DFT results

* Sr₂RhAuIn₄ (Amm2, No. 38): r²SCAN bulk modulus 53 GPa
* Na₂Pb₃UTe₆ (C2/m, No. 12): r²SCAN+rVV10 electric field gradient Vzz at Na -0.091 ×10²¹ V/m², Na quadrupolar asymmetry parameter ηQ 0.54, modulus of the sodium nuclear quadrupole coupling e²Qq/h 0.230 MHz, maximum sodium nuclear quadrupole resonance (NQR) frequency 0.120 MHz
* ordered MgHf₀.₅Zr₀.₅ (P2₁/m, No. 11): r²SCAN interband ε2 at 3 eV 12, interband ε2 at 5 eV 4.9
* NiZr₂S₄ (C2/m, No. 12): r²SCAN calculated band-gap energy 0.00 eV
* Ir₄Zn₅ (I4/mmm, No. 139): r²SCAN wavelength at the reflectance minimum 610 nm, reflectance at the dip 50 %
* Cu₃SnP₇ (P2₁/m, No. 11): r²SCAN density-of-states mass of conduction electrons 0.45 m_e, Nc at 300 K 7.6e+18 per cm³, energy separation to the next conduction band 0.30 eV, hole effective mass mh* 0.57 m_e, mh* (DOS) 1.0 m_e, Nv at 300 K 2.5e+19 per cm³
* Y₁₀Ge₃Te₃ (P-62m, No. 189): r²SCAN average Y Bader charge 1.24 e, average Ge Bader charge -2.28 e, average Te Bader charge -1.84 e
* La₄RuSe₂S (P2/m, No. 10): r²SCAN+rVV10 modulus of the sulfur nuclear quadrupole coupling e²Qq/h 3.11 MHz, maximum sulfur nuclear quadrupole resonance (NQR) frequency 1.58 MHz
* Ca₂BiAs₂ (P4/mbm, No. 127): r²SCAN+rVV10 luminous transmittance of a 10 nm thick film 30 %, hyperbolic bandwidth 0.39 eV, ⟨ε2^inter⟩ (800–2500 nm) 29
* MgAg₄ (Immm, No. 71): r²SCAN PDOS(EF) of silver 4d orbitals per eV per atom of Ag 0.034
* LaYInGa (F-43m, No. 216): r²SCAN V/N 26.9 Å³/atom
* CsAgB₂Cl₈ (P-3, No. 147): HSE06 calculated minimum direct band gap 5.81 eV, calculated band gap including spin-orbit coupling 5.67 eV
* rubidium tetraperoxomolybdate(VI) (P2₁/c, No. 14): r²SCAN average Rb Bader charge 0.91 e, average Mo Bader charge 2.74 e, average O Bader charge -0.57 e
* RbUO₃Cl (P2₁/m, No. 11): HSE06 calculated band-gap energy 3.81 eV
* Ni₅Rh₂Ir (I4/mmm, No. 139): r²SCAN normalized volume derivative of the magnetic moment, (V/M)(dM/dV) 2.14, bulk modulus B 229 GPa
* τ-Ni₂₁B₆Sb₂: r²SCAN electric field gradient Vzz at B 0.30 ×10²¹ V/m², B quadrupolar asymmetry parameter ηQ 0.00, modulus of the boron nuclear quadrupole coupling e²Qq/h 0.297 MHz, maximum boron nuclear quadrupole resonance (NQR) frequency 0.148 MHz, electric field gradient Vzz at Sb 0.00 ×10²¹ V/m²
* CrFeAs (P-62m, No. 189): r²SCAN formation enthalpy -0.14 eV atom⁻¹
* VRh2Cu (Pmmn): r²SCAN real permittivity ε′ at 633 nm 4.0, imaginary part of the dielectric function at 633 nm 46
* Na₃TbBi₂Se₆ (C2/m, No. 12): HSE06 (remark: 4f levels left out) calculated band-gap energy 2.41 eV
* Y₆MnAl₂ (P-62m, No. 189): r²SCAN resistivity–mean free path product along the worst axis 106 ×10⁻¹⁶ Ω m², transport spin polarization -6 %
* CaMg2Sn3 (Cmmm): r²SCAN shear elastic modulus 18.6 GPa, E 49.4 GPa, ν 0.33, density 4.99 g/cm^3, bulk modulus B 47.1 GPa, Ranganathan–Ostoja-Starzewski anisotropy index 0.40
* Au₂F₅ (P-1, No. 2): r²SCAN electron effective mass at 2° from the normal to the ac plane 1.5 m_e, electron m* at 4° relative to the a axis 3.9 m_e, electron effective mass at 3° from the normal to the ab plane 26 m_e
* ordered MgI₀.₅Cl₁.₅ (P-3m1, No. 164): r²SCAN+rVV10 V/N 25.9 Å³/atom
* Co₂CuAl₃ (P4/mmm, No. 123): r²SCAN magnetic moment 0.00 μB/atom